Computed values

Formula  Case  Method  Remark  Result
Ga2O3 (amorphous)  O atom (bonded to 3 Ga; 2.72 Å from the defect) at an O vacancy holding one H (charge -1; as H on metal; the missing O was bonded to 3 Ga; nearest metals Ga at 1.1 Å, Ga at 1.6 Å, Ga at 2.5 Å, Ga at 3.1 Å and Ga at 3.4 Å)  DFT-r2SCAN  such values missed their lab check; a learned potential made the glass; metals trap two of the electrons, and in HSE06 such forms are almost never as stable as charge +1  NQCC C_Q for ¹⁷O 6.51 MHz; electric field gradient asymmetry parameter 0.33
amorphous 5:1:3 indium-gallium-zinc oxide  O atom (bonded to 3 In and 1 Zn; 2.81 Å from the defect) at interstitial H (charge -1; as a hydroxyl; nearest metals Ga at 2.4 Å, Ga at 2.5 Å, In at 2.6 Å, Zn at 3.0 Å and In at 3.1 Å)  LAK on r2SCAN geometries  such values missed their lab check; a learned potential made the glass; it may ionize in a larger cell; metals trap two of the electrons, and in HSE06 such forms are almost never as stable as charge +1; includes a lasting rearrangement of the glass  NQCC C_Q for ¹⁷O 2.36 MHz
amorphous 4:1:1 indium-gallium-zinc oxide  O atom (bonded to 3 In at 2.01 to 2.14 Å), quenched sample no. 3, free of defects  DFT-r2SCAN  such values missed their lab check; a learned potential made the glass  NQCC C_Q for ¹⁷O 5.43 MHz; electric field gradient asymmetry parameter 0.65
a-InGaO (In:Ga = 2:1)  O atom (neighbours Ga at 1.92 Å (which has 4 O), Ga at 2.02 Å (4 O), In at 2.32 Å (6 O), In at 2.41 Å (7 O); 2.63 Å from the defect) at an O vacancy holding one H (charge +1; as H on metal; the missing O was bonded to 1 In and 2 Ga; nearest metals Ga at 2.1 Å, Ga at 2.5 Å, In at 3.1 Å, Ga at 3.2 Å and Ga at 3.6 Å)  HSE06 on r2SCAN geometries  such values missed their lab check; a learned potential made the glass; the sign means little, as η is near 1  NQCC C_Q for ¹⁷O 2.73 MHz; electric field gradient asymmetry parameter 0.91
In2O3 (amorphous)  O atom (bonded to 4 In; to 3 In without the defect; 2.72 Å from the defect) at an O vacancy holding one H (charge -1; as H on metal; the missing O was bonded to 3 In; nearest metals In at 1.4 Å, In at 1.9 Å, In at 2.3 Å, In at 3.1 Å and In at 3.8 Å)  DFT-r2SCAN  such values missed their lab check; a learned potential made the glass; metals trap two of the electrons, and in HSE06 such forms are almost never as stable as charge +1  NQCC C_Q for ¹⁷O 3.72 MHz; electric field gradient asymmetry parameter 0.52
amorphous 2:1:2 indium-gallium-zinc oxide  O atom (bonded to 1 In, 1 Ga and 1 Zn at 1.84 to 2.17 Å), quenched sample no. 1, free of defects  HSE06 on r2SCAN geometries  such values missed their lab check; a learned potential made the glass  NQCC C_Q for ¹⁷O 3.66 MHz
a-InGaZnO4 at a low density of 5.53 g/cm³  O atom (neighbours Zn at 1.86 Å (which has 3 O), In at 2.03 Å (4 O), In at 2.19 Å (6 O); 2.82 Å from the defect) at an O vacancy (charge +2; the missing O was bonded to 2 In and 1 Ga; nearest metals In at 2.4 Å, In at 2.5 Å, Ga at 2.9 Å, Ga at 3.0 Å and Zn at 3.1 Å)  HSE06 on r2SCAN geometries  such values missed their lab check; a learned potential made the glass  NQCC C_Q for ¹⁷O 6.55 MHz; electric field gradient asymmetry parameter 0.48
amorphous 10:1:1 indium-gallium-zinc oxide  O atom (bonded to 3 In and 1 Ga; 3.52 Å from the defect) at interstitial H (charge -1; as H on metal; nearest metals In at 1.8 Å, In at 2.1 Å, In at 2.8 Å, In at 2.8 Å and In at 2.8 Å)  HSE06 on r2SCAN geometries  such values missed their lab check; a learned potential made the glass; usually not the lowest form at this charge  NQCC C_Q for ¹⁷O -2.98 MHz
amorphous In-Ga-Zn oxide (In:Ga:Zn = 3:2:1)  O atom (bonded to 2 In and 2 Ga; 2.61 Å from the defect) at interstitial H (charge -1; as a hydroxyl; nearest metals Zn at 2.3 Å, Ga at 2.5 Å, In at 2.7 Å, In at 2.7 Å and In at 2.7 Å)  HSE06 on r2SCAN geometries  such values missed their lab check; a learned potential made the glass; it may ionize in a larger cell; metals trap two of the electrons, and in HSE06 such forms are almost never as stable as charge +1; includes a lasting rearrangement of the glass  NQCC C_Q for ¹⁷O 3.84 MHz
amorphous 3:1:2 indium-gallium-zinc oxide  O atom (bonded to 2 In and 1 Zn at 1.89 to 2.11 Å), quenched sample no. 1, free of defects  LAK on r2SCAN geometries  such values missed their lab check; a learned potential made the glass  NQCC C_Q for ¹⁷O 3.09 MHz
amorphous 2:1:1 indium-gallium-zinc oxide  O atom (bonded to 2 In and 2 Zn at 1.97 to 2.32 Å), quenched sample no. 3, free of defects  HSE06 on r2SCAN geometries  such values missed their lab check; a learned potential made the glass  NQCC C_Q for ¹⁷O 1.37 MHz
a-GaZnO (Ga:Zn = 1:2)  O atom (bonded to 1 Ga and 3 Zn; 2.72 Å from the defect) at an O vacancy (charge 0; the missing O was bonded to 1 Ga and 3 Zn; nearest metals Zn at 1.5 Å, Ga at 1.7 Å, Zn at 2.0 Å, Zn at 3.1 Å and Zn at 3.2 Å)  LAK on r2SCAN geometries  such values missed their lab check; a learned potential made the glass  NQCC C_Q for ¹⁷O -1.43 MHz
amorphous In-Ga oxide (In:Ga = 1:5)  O atom (bonded to 2 In and 2 Ga at 1.87 to 2.57 Å), defect-free, quenched sample 2  LAK on r2SCAN geometries  such values missed their lab check; a learned potential made the glass  NQCC C_Q for ¹⁷O 3.17 MHz
amorphous 2:2:1 indium-gallium-zinc oxide  O atom (bonded to 3 In at 2.04 to 2.11 Å), quenched sample no. 4, free of defects  HSE06 on r2SCAN geometries  such values missed their lab check; a learned potential made the glass  NQCC C_Q for ¹⁷O 3.50 MHz
amorphous 1:1:4 indium-gallium-zinc oxide  O atom (bonded to 1 In and 3 Zn; 2.91 Å from the defect) at interstitial H (charge +1; as a hydroxyl; nearest metals Ga at 2.5 Å, Zn at 2.5 Å, Zn at 2.5 Å, Zn at 2.6 Å and Zn at 2.9 Å)  HSE06 on r2SCAN geometries  such values missed their lab check; a learned potential made the glass  NQCC C_Q for ¹⁷O 1.58 MHz
a-InZnO (In:Zn = 1:3)  O atom (bonded to 4 Zn; 3.01 Å from the defect) at interstitial H (charge +1; as a hydroxyl; nearest metals Zn at 2.5 Å, Zn at 2.5 Å, Zn at 2.6 Å, Zn at 2.6 Å and Zn at 2.6 Å)  HSE06 on r2SCAN geometries  such values missed their lab check; a learned potential made the glass; includes a lasting rearrangement of the glass  NQCC C_Q for ¹⁷O -3.33 MHz
a-InGaO (In:Ga = 1:2)  O atom (bonded to 1 In and 2 Ga; to 1 In and 3 Ga without the defect; 3.58 Å from the defect) at interstitial H (charge +1; as a hydroxyl; nearest metals Ga at 2.5 Å, Ga at 2.6 Å, In at 2.7 Å, Ga at 2.7 Å and In at 2.9 Å)  DFT-r2SCAN  such values missed their lab check; a learned potential made the glass; includes a lasting rearrangement of the glass  NQCC C_Q for ¹⁷O 3.52 MHz; electric field gradient asymmetry parameter 0.70
amorphous 1:3:6 indium-gallium-zinc oxide  O atom (bonded to 1 In, 1 Ga and 2 Zn; 3.05 Å from the defect) at an O vacancy (charge 0; the missing O was bonded to 1 In, 1 Ga and 1 Zn; nearest metals Ga at 1.7 Å, In at 1.8 Å, Zn at 2.5 Å, Zn at 3.3 Å and Zn at 3.5 Å)  HSE06 on r2SCAN geometries  such values missed their lab check; a learned potential made the glass  NQCC C_Q for ¹⁷O 4.92 MHz
a-GaZnO (Ga:Zn = 1:1)  O atom (bonded to 3 Ga; 3.50 Å from the defect) at interstitial H (charge -1; as a hydroxyl; nearest metals Zn at 2.5 Å, Ga at 2.6 Å, Zn at 2.6 Å, Zn at 2.6 Å and Zn at 2.6 Å)  DFT-r2SCAN  such values missed their lab check; a learned potential made the glass; it may ionize in a larger cell; metals trap two of the electrons, and in HSE06 such forms are almost never as stable as charge +1; includes a lasting rearrangement of the glass  NQCC C_Q for ¹⁷O 5.77 MHz; electric field gradient asymmetry parameter 0.07
amorphous 5:1:6 indium-gallium-zinc oxide  O atom (bonded to 1 In and 3 Zn; 2.53 Å from the defect) (the lower in coupling of 2 such) at interstitial H (charge -1; as H on metal; nearest metals In at 1.9 Å, Zn at 1.9 Å, Zn at 2.4 Å, In at 2.5 Å and Ga at 3.2 Å)  HSE06 on r2SCAN geometries  such values missed their lab check; a learned potential made the glass; usually not the lowest form at this charge  NQCC C_Q for ¹⁷O -3.17 MHz
a-InZnO (In:Zn = 1:5)  O atom (bonded to 1 In and 3 Zn; 3.15 Å from the defect) at interstitial H (charge -1; as a hydroxyl; nearest metals Zn at 2.4 Å, Zn at 2.5 Å, Zn at 2.5 Å, Zn at 2.5 Å and Zn at 2.6 Å)  HSE06 on r2SCAN geometries  such values missed their lab check; a learned potential made the glass; it may ionize in a larger cell; metals trap two of the electrons, and in HSE06 such forms are almost never as stable as charge +1  NQCC C_Q for ¹⁷O -1.92 MHz
a-InGaO (In:Ga = 1:1)  O atom (bonded to 2 In and 1 Ga; to 1 In and 2 Ga without the defect; 3.83 Å from the defect) at an O vacancy (charge 0; the missing O was bonded to 1 In and 2 Ga; nearest metals Ga at 1.7 Å, Ga at 1.7 Å, In at 2.5 Å, In at 2.9 Å and Ga at 3.2 Å)  HSE06 on r2SCAN geometries  such values missed their lab check; a learned potential made the glass  NQCC C_Q for ¹⁷O 4.64 MHz
amorphous 3:1:1 indium-gallium-zinc oxide  O atom (bonded to 3 In; 2.18 Å from the defect) at an O vacancy (charge 0; the missing O was bonded to 2 In and 1 Zn; nearest metals In at 2.0 Å, Zn at 2.1 Å, In at 2.6 Å, In at 2.7 Å and Ga at 3.4 Å)  LAK on r2SCAN geometries  such values missed their lab check; a learned potential made the glass; it may ionize in a larger cell  NQCC C_Q for ¹⁷O 1.59 MHz
amorphous 4:2:3 indium-gallium-zinc oxide  O atom (bonded to 2 In, 1 Ga and 1 Zn; 3.73 Å from the defect) at an O vacancy holding two H (charge 0; as two H on metals; the missing O was bonded to 3 In; nearest metals In at 2.0 Å, In at 2.2 Å, In at 2.3 Å, Ga at 3.0 Å and Zn at 3.1 Å)  HSE06 on r2SCAN geometries  such values missed their lab check; a learned potential made the glass  NQCC C_Q for ¹⁷O -2.89 MHz